Within r²SCAN, B8 N3 Zr7 in R3m, #160 is found to have a volume of 10.9 Å³ per atom. H1 Nb12 Sb4 in P-4m2, #115 was studied in r²SCAN, where its volume equals 17.5 Å³ per atom. molybdenum monosulfide in Pm, #6 was studied in r2SCAN+rVV10, where its volume equals 17.4 Å³ per atom. Within r2SCAN+rVV10, F2 Nb1 Te1 in Cmcm, #63 is found to have a volume of 17.3 Å³ per atom. barium arsenide in P-3m1, #164 (spin-restricted) was studied in r²SCAN, where its volume equals 38.2 Å³ per atom. Mo4NH2 in Pbam was studied in r²SCAN, where its volume equals 10.2 Å³ per atom. Within r2SCAN+rVV10, ruthenium tungsten oxide (RuWO<sub>6</sub>) in P2/m, #10 is found to have a volume of 12.0 Å³ per atom. barium calcium germanide (Ba<sub>4</sub>CaGe) in P4/nmm, #129 was studied in r²SCAN, where its volume equals 49.3 Å³ per atom. Within r²SCAN, copper technetium fluoride (Cu<sub>2</sub>TcF<sub>6</sub>) in P-31m, #162 is found to have a volume of 12.2 Å³ per atom. Within r²SCAN, intermetallic TiNb<sub>2</sub>Fe<sub>4</sub>Sn in P4/mmm, #123 is found to have a volume of 14.8 Å³ per atom. Within r2SCAN+U, Ba1 O6 Si2 V1 in I4/m, #87 is found to have a volume of 14.4 Å³ per atom. Within r2SCAN+rVV10, vanadium palladium copper phosphide (VPdCuP<sub>2</sub>) in Pmn2<sub>1</sub>, #31 is found to have a volume of 13.8 Å³ per atom.